With DFT (r2SCAN), we obtain for bismuth dissolved at low concentration in Zr8C3N4 [C2/m, monoclinic] a Bi solution energy E_sol of 5.44 eV, an E_sol(Bi) at the solubility limit of 5.98 eV and a ΔV per Bi atom of 8.0 Å3. With DFT (r2SCAN), we obtain for bismuth dissolved at low concentration in ScZrN2 [P4/mmm, tetragonal] a Bi solution energy E_sol of 4.62 eV, an E_sol(Bi) at the solubility limit of 4.62 eV and a ΔV per Bi atom of 10.2 Å3. With DFT (r2SCAN), we obtain for bismuth dissolved at low concentration in CoNi3Si4 [Pm, monoclinic] a Bi solution energy E_sol of 2.58 eV, an E_sol(Bi) at the solubility limit of 2.58 eV and a ΔV per Bi atom of 13.5 Å3. With DFT (PBEsol), we obtain for bismuth dissolved at low concentration in Zr3Si2 [P4/mbm, tetragonal] a Bi solution energy E_sol of 0.04 eV, an E_sol(Bi) at the solubility limit of 0.93 eV and a ΔV per Bi atom of 13.1 Å3. With DFT (r2SCAN), we obtain for bismuth dissolved at low concentration in ScHf6N [C2/c, monoclinic] a Bi solution energy E_sol of -0.21 eV, an E_sol(Bi) at the solubility limit of 1.65 eV and a ΔV per Bi atom of -1.0 Å3. Calculations on bismuth dissolved at low concentration in TiGe [Pnma, orthorhombic] with DFT (r2SCAN) yield a Bi solution energy E_sol of 2.50 eV, an E_sol(Bi) at the solubility limit of 2.50 eV and a ΔV per Bi atom of 13.2 Å3. With DFT (PBEsol), we obtain for bismuth dissolved at low concentration in Hf3ZrN2 [C2/m, monoclinic] a Bi solution energy E_sol of 2.12 eV, an E_sol(Bi) at the solubility limit of 2.97 eV and a ΔV per Bi atom of 6.5 Å3. With DFT (r2SCAN), we obtain for bismuth dissolved at low concentration in CoGaGe2 [Cmcm, orthorhombic] a Bi solution energy E_sol of 1.63 eV, an E_sol(Bi) at the solubility limit of 1.63 eV and a ΔV per Bi atom of 15.7 Å3. Calculations on bismuth dissolved at low concentration in CuSi [Immm, orthorhombic] with DFT (r2SCAN) yield a Bi solution energy E_sol of 1.75 eV, an E_sol(Bi) at the solubility limit of 1.75 eV and a ΔV per Bi atom of 16.9 Å3. Calculations on bismuth dissolved at low concentration in NbGe [P213, cubic] with DFT (r2SCAN) yield a Bi solution energy E_sol of 1.33 eV, an E_sol(Bi) at the solubility limit of 1.33 eV and a ΔV per Bi atom of 9.2 Å3. Calculations on a dilute Bi solute in Hf3Si2 [P4/mbm] with DFT (r2SCAN) yield a Bi solution energy E_sol of 1.21 eV, an E_sol(Bi) at the solubility limit of 1.21 eV, a ΔV per Bi atom of 13.7 Å3 and a solute–vacancy binding energy of bismuth of 1.08 eV. Calculations on bismuth dissolved at low concentration in Zr3GaC2 [P63/mmc, hexagonal] with DFT (r2SCAN) yield a Bi solution energy E_sol of -1.29 eV, an E_sol(Bi) at the solubility limit of -0.81 eV and a ΔV per Bi atom of 5.4 Å3.